Computed values

When Th3SeS2 (Immm, No. 71) is calculated with DFT (r2SCAN), the bulk modulus is 117 GPa.

We ran DFT (r2SCAN) on the (-111) CrTa17N9 surface (P1, No. 1) and found that its surface energy is 3.0 J/m².

We ran r2SCAN+U+rVV10 on TiSbCO5 (P21/c) and found that its energy of formation is -2.0 eV per atom.

When Rh(NO2)3 (R-3, No. 148) is calculated with DFT (r2SCAN), the volume is 14 Å³ per atom.